Q: What does r2SCAN give for monoclinic ordered RuPSe0.5S0.5 (P21)?
A: The energy difference ΔE with respect to the P-1 arrangement having 36% dissimilar-atom pairs is 2.995 meV per atom.